DFT results

Formula  Theory  Remark  Thermochemical threshold energy at 0 K [eV]
the gas-phase dissociative ionization e⁻ + CH → C + H⁺ + 2 e⁻  CCSD(T)//ωB97X-D3(BJ)  not checked against measurements  17.02